Calculations on LiGaAl (#65) with r2SCAN yield an average volume per atom of 15.7 Å^3/atom.
With r2SCAN, we obtain for KPdSn (P4/nmm) an E_form of -0.43 eV atom⁻¹.
Calculations on Suzuki phase Li6MgBr8 with r2SCAN, of the electrons alone, at long wavelengths yield a real part of the refractive index of 1.780 and a birefringence Δn of 0.000.
Calculations on Cs2InTe2Se2 (#115) with r2SCAN+rVV10 yield a mass density of 5.16 g/cm3, an energy above the convex hull of competing phases of 72 meV per atom, a cohesive energy Ec of 3.01 eV atom⁻¹ and a total DOS at the Fermi energy of 0.18 per eV per atom.
With HSE06, we obtain for LiBeSb (#216) (remark: without LO-TO splitting) a maximum zone-center phonon frequency (no LO-TO splitting) of 468 1/cm.
Calculations on Ca2HgF6 (#164) with r2SCAN+rVV10 yield an E_form of -3.41 eV atom⁻¹.
Calculations on BaNbN2 (#129) with r2SCAN+rVV10 yield a solar absorptance αs (flat surface) of 59 %, a LSPR quality factor −ε′/ε″ (λ = 633 nm) of 0.32, an optical reflectivity at a wavelength of 633 nm of 45 % and a visible light transmission (VLT) at 10 nm film thickness of 77 %.
Calculations on TaO(AsO4) (P4/n) with evGW0 from r2SCAN yield an evGW0 direct band gap of 6.71 eV.